DFT results

[PBEsol] SrNiF4 [Cmc2_1], (010) surface, d_slab = 14.3 Å (remark: not the ground state): net magnetic moment = 0.33 μB per atom
[HSE12s] Y4BiTe3 [I4/mmm], (100) surface, d_slab = 6.1 Å: work function = 3.35 eV
[r²SCAN] CaLaPdAu [F-43m], (110) surface, d_slab = 5.1 Å: work function = 2.64 eV
[HSE06] WRh2Co, slab cut parallel to the (100) plane, film thickness ca. 8 Å, {0001} surface in the underlying hexagonal setting, Ir substitution at the outermost Co positions (remark: doubtful): work function = 5.38 eV
[r²SCAN] In7P4As2Sb [Cm], neutral In-on-P antisite defect (site 4 of 4), 42 atoms per supercell (remark: doubtful: the moment doesn't fit the electron count, so bands are partly filled on this k-mesh): calculated gap between filled and empty levels = 0.000 eV
[MS-B86bl] SbAuF6 [P-1], O substituting for F (site 2 of 3), 1 in 24: calculated widest gap near the Fermi level = 1.523 eV, calculated gap between filled and empty levels = 0.018 eV
[EV93] Ca2MnWN4 [Pmn2_1], neutral Ca-on-Mn antisite defect, 32 atoms per supercell: net spin moment of the cell = 5 μB, largest spin moment on one atom = 4.201 μB
[r2SCAN+SOC] Ca3Ag2Al7 [R-3m], Pd-for-Ag substitution, 1-in-8 replacement: density of states within about 0.4 eV of the Fermi level = 0.370 states/eV per atom
[r²SCAN] YCu4Al2 [I4/mmm]: density of states within about 0.4 eV of the Fermi level = 0.348 states/eV per atom
[PBEsol] RuAgCu2, slab cut parallel to the (11-20) plane, ca. 8 Å thick, outermost silver exchanged for magnesium: net magnetic moment = 0.05 μB per atom
[PBEsol] SrNiCuZn [R3m], Pt substituting for Ni, 1 in 8: density of states within about 0.4 eV of the Fermi level = 0.486 states/eV per atom
[HSE06] MgHfNi4 [F-43m], neutral missing Mg atom, 24 atoms per supercell: density of states within about 0.4 eV of the Fermi level = 0.474 states/eV per atom